Simulation summary

r2SCAN predicts that CN (Pnnm, No. 58) (biaxial ε_∥ = +1%, (010) plane) has a ΔE vs. the undeformed cell of 3.704 meV atom⁻¹ and a half-trace of the in-plane stress tensor (compression negative) of 9.998 GPa.
PET-OMAD-S (machine-learned potential) predicts that In2Ga2As3Sb (P3m1) (+1.6% uniaxial strain along [1-100]) has a ΔE vs. the undeformed cell of 1.227 meV atom⁻¹ and a longitudinal stress in uniaxial tension (+) or compression (−) of 0.920 GPa.
r2SCAN+D3(BJ) gives BiSbTe5 (Cm, No. 8) (uniaxial [010] strain of -1%) a ΔE vs. the undeformed cell of 0.567 meV atom⁻¹ and a longitudinal stress in uniaxial tension (+) or compression (−) of -0.495 GPa.
r2SCAN+D3(BJ) predicts that GaTe (R-3m, No. 166) (uniaxial [11-20] strain of -0.75%) has a ΔE vs. the undeformed cell of 0.386 meV atom⁻¹ and a longitudinal stress in uniaxial tension (+) or compression (−) of -0.545 GPa.
PBEsol gives InAl2P3 (Imm2, No. 44) (+2.4% (001) biaxial strain, out-of-plane dimension fixed) a ΔE vs. the undeformed cell of 13.15 meV atom⁻¹ and a half-trace of the in-plane stress tensor (compression negative) of 3.878 GPa.
PBEsol predicts that PbCdSnS3 (P3m1, No. 156) (biaxial ε_∥ = +0.75%, (0001) plane) has a ΔE vs. the undeformed cell of 0.749 meV atom⁻¹ and a half-trace of the in-plane stress tensor (compression negative) of 0.693 GPa.
rigid-ion Morse (force field) gives Sr2ZrTiO6 (C2/m, No. 12) (biaxial ε_∥ = +1.6%, (001) plane) a ΔE vs. the undeformed cell of 6.297 meV atom⁻¹ and a half-trace of the in-plane stress tensor (compression negative) of 4.753 GPa.
r2SCAN gives Ba2AlNbO6 (Fm-3m) (+2% uniaxial strain along [111]) a ΔE vs. the undeformed cell of 4.998 meV atom⁻¹ and a longitudinal stress in uniaxial tension (+) or compression (−) of 6.255 GPa.
r2SCAN+SOC predicts that wurtzite InSb (P6_3mc, No. 186) (sheared by +3.6% between the [1-100] and [0001] axes) has a ΔE vs. the undeformed cell of 2.490 meV atom⁻¹ and a shear stress component of 0.633 GPa.
PET-MAD-S 1.6 (machine-learned potential) predicts that fluorite CdF2 (Fm-3m, No. 225) (uniaxial [111] strain of -2.25%) has a ΔE vs. the undeformed cell of 1.616 meV atom⁻¹ and a longitudinal stress in uniaxial tension (+) or compression (−) of -1.794 GPa.
MACE-MPA-0 (machine-learned potential) predicts that Sr2ScNbO6 (C2/m, No. 12) (sheared by +1.2% between the [001] and [010] axes) has a ΔE vs. the undeformed cell of 0.340 meV atom⁻¹ and a shear stress component of 0.662 GPa.
r2SCAN predicts that Rb4HClBr2 (P2/m, No. 10) (uniaxial [001] strain of -3%) has a ΔE vs. the undeformed cell of 1.517 meV atom⁻¹ and a longitudinal stress in uniaxial tension (+) or compression (−) of -0.420 GPa.